Simulation summary

crystal	symmetry	system	functional	electronic DOS in a window of about ±0.4 eV centered on the Fermi energy [states/eV per atom]
rhombohedral iridium nickel silicide (IrNi$_3$Si$_4$)	R3	Mn atom occupying a Ni lattice site, substitution level 1/12	N12	0.316